{"formula": "NaAl3Si3O11", "sg": "Cc", "xc": "HSE06", "calculated least direct gap [eV]": 5.47}